Computed values

Task: estimate the evGW0 from r²SCAN result for lithium gallate (LiGaO<sub>2</sub>) (space group Pna2<sub>1</sub>, #33).
Answer: least direct gap by evGW0 6.54 eV
In experiments on it, the band gap is 5.2 eV.

Q: What does evGW0 from PBE give for Bi<sub>3</sub>O<sub>2</sub>S<sub>2</sub>Cl (space group I4mm, #107)?
A: The least direct gap by evGW0 is 1.15 eV.